Formula & System & Method & Remark & Result \\
\hline
N_O in amorphous In-Ga-Zn-O (In:Ga:Zn = 2:2:1) & on a threefold-coordinated O site with Ga (1.85, 1.86 Å) and In (2.25 Å) neighbors in the pristine host & DD-PBE0 & a learned potential made the glass; not checked against measurements, and a related check on crystals missed; a single hole may be bound too weakly; one site in one model; includes a lasting rearrangement of the glass & effective correlation energy U_eff 0.14 eV \\
C interstitial near the SiO$_2$/4H-SiC(11-20) interface & 1.3 Å into the amorphous SiO2 from interface 2, bonded to 1 C + 1 H + 1 O + 1 Si at charge +2, bonded to 1 O + 2 Si at charge -2 & HISS & one site in one model; includes a wider rearrangement of the stack; the defect moves or rebonds away from this site; the same calculation in HSE06 missed its lab check & effective correlation energy U_eff at charge state 0 4.35 eV; effective correlation energy U_eff at charge state -1 -0.60 eV \\
Si vacancy near the SiO$_2$ interface with fully relaxed (001)-oriented Si$_{0.25}$Ge$_{0.75}$ & Si$_{0.25}$Ge$_{0.75}$ side of interface 1, d = 8.0 Å, NN = 3 Ge + 1 Si & TASK & one site in one model; includes a wider rearrangement of the stack; the carrier is trapped on other atoms nearby; not converged with the cell's size; the same calculation in HSE06 missed its lab check & effective correlation energy U_eff at charge state 0 0.26 eV \\
interstitial H near the interface of SiO2 on relaxed Si0.5Ge0.5(001) & 1.0 Å past interface 2 into the amorphous SiO$_2$, for q = +1 bound to 1 Ge + 1 Si, for q = -1 bound to 1 Si & HISS & one site in one model; the same calculation in HSE06 missed its lab check & effective correlation energy U_eff at charge state 0 0.10 eV \\
an As vacancy near the interface of pseudomorphic In0.5Ga0.5P on GaAs(001) & 4.9 Å into the GaAs from interface 1, at a site bonded to 4 Ga & DFT-HSE06 & one site in one model; the defect moves or rebonds away from this site; not converged with the cell's size; this method missed its lab check & effective correlation energy U_eff at charge state -1 0.52 eV; effective correlation energy U_eff at charge state -2 -0.45 eV \\
interstitial O near the interface of amorphous HfO2 on amorphous InGaZnO4 & 4.5 Å into the amorphous InGaZnO4 from interface 2, bonded to 2 O at charge +2, bonded to 1 In + 2 Zn at charge -2 & HISS & one site in one model; the defect moves or rebonds away from this site; not converged with the cell's size; its depth differs with its charge; the same calculation in HSE06 missed its lab check & effective correlation energy U_eff at charge state -1 -0.13 eV \\
Co on Si's site near the interface of pseudomorphic Si0.75Ge0.25 on Si(001) & 2.1 Å from the interface 1 plane, in Si$_{0.75}$Ge$_{0.25}$, coordinated to 4 Si & HISS & one site in one model & effective correlation energy U_eff at charge state -1 0.38 eV \\
interstitial oxygen near the interface between amorphous SiO$_2$ and amorphous InGaZnO$_4$ in model 2 & 6.3 Å into the amorphous InGaZnO4 from interface 2, bonded to 1 Ga + 1 In + 1 Zn at charge +2, bonded to 1 Ga + 1 In + 1 Zn at charge -2 & TASK & one site in one model; the defect moves or rebonds away from this site; the same calculation in HSE06 missed its lab check & effective correlation energy U_eff at charge state +1 0.71 eV \\
O vacancy near the Si(001)/nitrided SiO$_2$ interface & distance to interface 1 = 1.1 Å, in a-SiO$_2$, Si coordination number 2 & DFT-HSE06 & one site in one model; this method missed its lab check & effective correlation energy U_eff at charge state +1 -2.13 eV \\
W on Hf's site near the interface of monoclinic HfO2(001) on amorphous SiO2 & depth 1.1 Å into m-HfO$_2$ measured from interface 2, 7 O neighbours & TASK & one site in one model; the same calculation in HSE06 missed its lab check & effective correlation energy U_eff at charge state +1 0.04 eV; effective correlation energy U_eff at charge state 0 0.95 eV \\
O interstitial near the amorphous HfO$_2$/amorphous In$_3$GaZn$_2$O$_8$ interface & located 4.3 Å from interface 2 within a-In$_3$GaZn$_2$O$_8$, at q = +2 bonded to 1 In + 2 O, at q = -2 bonded to 3 In + 1 Zn & HISS & one site in one model; not converged with the cell's size; its depth differs with its charge; the same calculation in HSE06 missed its lab check & effective correlation energy U_eff at charge state +1 -0.80 eV \\
interstitial H near the interface of nitrided SiO2 on Si0.75Ge0.25(110) strained to Si & amorphous SiO$_2$ layer, 0.5 Å away from interface 1, bonded to 1 nitrogen when the charge is +1 and to 1 silicon when it is -1 & DFT-r2SCAN & one site in one model; the H stays a proton, with its electrons on the stack's own atoms; the same calculation in HSE06 missed its lab check & effective correlation energy U_eff at charge state 0 -0.70 eV \\
Ga vacancy near the pseudomorphic Al$_{0.5}$Ga$_{0.5}$N/GaN(0001) interface & interface 2: N-polar GaN(000-1) in contact with Al$_{0.5}$Ga$_{0.5}$N, site 3.5 Å into Al$_{0.5}$Ga$_{0.5}$N with 4 N neighbours & HISS & one site in one model; the same calculation in HSE06 missed its lab check & effective correlation energy U_eff at charge state -1 0.57 eV; effective correlation energy U_eff at charge state -2 0.42 eV \\
As vacancy close to the interface between Al$_2$O$_3$ and the As-terminated In$_{0.5}$Ga$_{0.5}$As(001) surface & 6.8 Å into the In$_{0.5}$Ga$_{0.5}$As from interface 1, the upper As-terminated (001) face of In$_{0.5}$Ga$_{0.5}$As against Al$_2$O$_3$, site bonded to 2 Ga + 2 In & DFT-r2SCAN & one site in one model; includes a wider rearrangement of the stack; the same calculation in HSE06 missed its lab check & effective correlation energy U_eff at charge state -1 0.34 eV \\
O vacancy near the interface of amorphous Al$_2$O$_3$ on monolayer MoS$_2$ & distance to interface 2 = 6.3 Å, in a-Al$_2$O$_3$, Al coordination number 3 & HISS & one site in one model; includes a wider rearrangement of the stack; not converged with the cell's size; an unsure charge correction; a lower structure may be missing; the same calculation in HSE06 missed its lab check & effective correlation energy U_eff at charge state +1 -2.73 eV \\
O interstitial near the amorphous HfO$_2$/amorphous InGaZn$_4$O$_7$ interface & within amorphous InGaZn$_4$O$_7$, 0.5 Å off interface 1, attached to 2 O in charge state q = +2, to 2 Hf and 1 Zn in charge state q = -2 & TASK & one site in one model; the defect moves or rebonds away from this site; its depth differs with its charge; the same calculation in HSE06 missed its lab check & effective correlation energy U_eff at charge state +1 -0.79 eV; effective correlation energy U_eff at charge state 0 1.22 eV \\
interstitial F near the interface of amorphous Al2O3 on amorphous InGaZnO4 & 0.2 Å into the amorphous Al2O3 from interface 1, bonded to 2 Al at charge +1, bonded to 3 Al at charge -1 & HISS & one site in one model; includes a wider rearrangement of the stack; involves a charge at which the stack's own anions bond to each other; the defect moves or rebonds away from this site; the same calculation in HSE06 missed its lab check & effective correlation energy U_eff at charge state 0 -1.23 eV \\
Ge vacancy near the HfO$_2$/Ge(001) interface & 7.5 Å inside the Ge from Ge/HfO$_2$ interface 1 (top (001) face of Ge), site with 4 bonds to Ge & TASK & one site in one model; not converged with the cell's size; an unsure charge correction; the same calculation in HSE06 missed its lab check & effective correlation energy U_eff at charge state -3 0.35 eV \\
V_Ga near the interface of Al$_2$SiO$_5$ with the (0001) face of GaN & GaN side of interface 1, the Ga-face (0001) of GaN facing Al$_2$SiO$_5$, 3.5 Å in, 4 N neighbours & HISS & one site in one model; includes a wider rearrangement of the stack; the same calculation in HSE06 missed its lab check & effective correlation energy U_eff at charge state 0 -0.50 eV \\
an Al vacancy near the interface of pseudomorphic Al0.25Ga0.75N on GaN(0001) & 4.2 Å into the Al0.25Ga0.75N from interface 1, the Ga face, (0001), of GaN against Al0.25Ga0.75N, at a site bonded to 4 N & HISS & one site in one model; the same calculation in HSE06 missed its lab check & effective correlation energy U_eff at charge state -1 0.54 eV; effective correlation energy U_eff at charge state -2 0.36 eV \\
near-interface O_i at the Al$_{0.25}$Ga$_{0.75}$N(0001)/Al$_2$O$_3$ interface & 0.5 Å into the Al0.25Ga0.75N from interface 1, the Ga face, (0001), of Al0.25Ga0.75N against Al2O3, bonded to 1 Al + 3 Ga at charge +2, bonded to 1 Al + 2 Ga at charge -2 & TASK & one site in one model; includes a wider rearrangement of the stack; the defect moves or rebonds away from this site; its depth differs with its charge; the same calculation in HSE06 missed its lab check & effective correlation energy U_eff at charge state 0 1.79 eV; effective correlation energy U_eff at charge state -1 -0.04 eV \\
nitrogen substituting for oxygen near the interface of amorphous Al$_2$O$_3$ on amorphous InGa$_3$Zn$_2$O$_8$ & 0.2 Å from interface 1 in a-InGa$_3$Zn$_2$O$_8$, coordinated by 1 Al, 1 Ga and 1 Zn & TASK & one site in one model; a nearby site is lower; a lower state of another sort isn't counted; includes a wider rearrangement of the stack; not converged with the cell's size; an unsure charge correction; its depth differs with its charge; the same calculation in HSE06 missed its lab check & effective correlation energy U_eff at charge state +4 0.63 eV \\
substitutional Al on the Si site near the interface of SiO$_2$ on the polar faces of Al$_{0.25}$Ga$_{0.75}$N & interface 1, a-SiO$_2$ on the metal face of Al$_{0.25}$Ga$_{0.75}$N(0001), 1.7 Å into the SiO$_2$, site coordinated by 4 O & DFT-HSE06 & one site in one model; involves a charge at which the stack's own anions bond to each other; this method missed its lab check & effective correlation energy U_eff at charge state 0 0.30 eV \\
W_Hf near the interface of monolayer WSe$_2$ capped with amorphous HfO$_2$ & distance to interface 1 = 2.7 Å, in a-HfO$_2$, O coordination number 7 & HSE06+D3(BJ) & one site in one model; this method missed its lab check & effective correlation energy U_eff at charge state +1 0.81 eV \\